Within r2SCAN-D4//ωB97X-D3(BJ), the gas-phase dissociative ionization e⁻ + BH(iPr)2 → BH(iPr)⁺ (rearranged) + iPr + 2 e⁻ (remark: not checked against measurements) is found to have a 0 K thermochemical limit for the reaction of 10.40 eV.
the gas-phase dissociative ionization e⁻ + HfCl3(OEt) → HfCl2(OEt) + Cl⁺ + 2 e⁻ was studied in CCSD(T)//ωB97X-D3(BJ) (remark: not checked against measurements), where its 0 K thermochemical limit for the reaction equals 18.18 eV.
Within CCSD(T)//ωB97X-D3(BJ), the gas-phase ion-pair formation e⁻ + BMe2(NEt2) → BMe(NEt2)⁺ + CH3⁻ + e⁻ (remark: not checked against measurements) is found to have a 0 K thermochemical limit for the reaction of 9.75 eV.
the gas-phase dissociative ionization e⁻ + AlCl3(NMe3) → AlCl3 + NMe3⁺ + 2 e⁻ was studied in CCSD(T)//ωB97X-D3(BJ) (remark: not checked against measurements), where its 0 K thermochemical limit for the reaction equals 9.74 eV.
Within B2GP-PLYP-D3(BJ)//ωB97X-D3(BJ), the gas-phase ion-pair formation e⁻ + Ni(NMe2) → Ni⁻ + NMe2⁺ (rearranged) + e⁻ (remark: not checked against measurements; the double hybrid and the other functionals disagree; spin-contaminated; an electronic state is unsure) is found to have a 0 K thermochemical limit for the reaction of 6.06 eV.
the gas-phase dissociative electron attachment e⁻ + SiMe2(OtBu) → SiMe2⁻ + OtBu was studied in CCSD(T)//ωB97X-D3(BJ) (remark: not checked against measurements), where its 0 K thermochemical limit for the reaction equals 3.40 eV.
the gas-phase dissociative ionization e⁻ + Ru(vtms)(CO)4 → Ru(CO)4 + SiMe3(vinyl)⁺ + 2 e⁻ (vtms: vinyltrimethylsilane) was studied in PBE0-D3(BJ)//ωB97X-D3(BJ) (remark: not checked against measurements), where its 0 K thermochemical limit for the reaction equals 10.18 eV.
Within CCSD(T)//ωB97X-D3(BJ), the gas-phase dissociative electron attachment e⁻ + Ta(vinyl)Cl4 → Ta(vinyl)Cl3⁻ (rearranged) + Cl (remark: not checked against measurements) is found to have a 0 K thermochemical limit for the reaction of 1.35 eV.
the gas-phase ion-pair formation e⁻ + SbMe2(OSiMe3) → SbMe2⁺ + OSiMe3⁻ + e⁻ was studied in B2GP-PLYP-D3(BJ)//ωB97X-D3(BJ) (remark: not checked against measurements), where its 0 K thermochemical limit for the reaction equals 8.32 eV.
the gas-phase dissociative electron attachment e⁻ + WCl5(NMe3) → WCl4(NMe3)⁻ + Cl was studied in B2GP-PLYP-D3(BJ)//ωB97X-D3(BJ) (remark: not checked against measurements), where its 0 K thermochemical limit for the reaction equals 0.84 eV.
the gas-phase dissociative ionization e⁻ + Co(CO)2(NO)(NMe3) → Co(CO)2(NMe3) + NO⁺ + 2 e⁻ was studied in r2SCAN-D4//ωB97X-D3(BJ) (remark: not checked against measurements), where its 0 K thermochemical limit for the reaction equals 12.18 eV.
the gas-phase dissociative ionization e⁻ + Pt(MeCp)HMe2 → Pt(MeCp)Me2⁺ + H + 2 e⁻ was studied in B2GP-PLYP-D3(BJ)//ωB97X-D3(BJ) (remark: not checked against measurements), where its 0 K thermochemical limit for the reaction equals 9.40 eV.